* Nb4AgSnC2 (P-6m2), neutral Ag-on-Sn antisite, 32-atom cell: r2SCAN density of states within about 0.4 eV of the Fermi energy 0.482 states/eV per atom
* LaRu2GeN (Cmcm), neutral La vacancy, 30-atom cell: PBEsol density of states within about 0.4 eV of the Fermi energy 0.606 states/eV per atom
* Ni3CuAl6 (P3m1), Zn substituting for Cu, 1 in 4: HSE12s density of states within about 0.4 eV of the Fermi energy 0.172 states/eV per atom
* Ti2W2CN (I-4m2), (100) surface, 8.4 Å film: HSE06 density of states within about 0.2 eV of the Fermi energy 0.473 states/eV per atom
* monoclinic CaSn2Se3 (C2/m), (010) face, 12.7 Å thick: HSE06 computed direct band gap 1.026 eV
* monoclinic MgZn2Se2Te (Cm): HSE06 computed band gap 2.41 eV
* CaAuGa (C2/m), (110) surface, 7.8 Å film: PBEsol computed band gap 0.00 eV
* Zr3Mn3Ge2Si (P-62m): PBEsol atomic volume 15.6 Å^3/atom
* tetragonal RhPt2Zn (I4/mmm): r2SCAN atomic volume 14.5 Å^3/atom
* monoclinic WPO5 (C2/c), Cl(O) (site 2 of 3), on 1 of 20 sublattice sites: PBEsol substitution energy 3.48 eV
* KRhF6 (R-3), (11-20) surface, 3.7 Å film: HSE06 electron affinity χ 7.17 eV
* Zr2NbRh (P4/mmm), (110) surface, 7.0 Å film: PBEsol surface formation energy 2.10 J/m2
* rhombohedral InGa4NAs4 (R3m), V(Ga)^0 (site 1 of 4), 40 atoms per supercell, pure elements as reference: r2SCAN (remark: doubtful) E_f 3.36 eV
* Na4CdAs2 (R-3m): HISS computed direct band gap 1.461 eV
* Sr2Pd4As3 (I-4m2), (100) surface, 6.4 Å film: PBEsol (remark: doubtful) density of states within about 0.2 eV of the Fermi energy 0.497 states/eV per atom
* Li2NiO6I (R3), Pt substituting for Ni, 1 in 4: r2SCAN unit cell dimension a 5.037 angstrom, cell parameter along the c axis 13.26 angstrom, mean dopant-site bond length (CN = 6) 2.004 angstrom, change in average atomic volume 2.554 %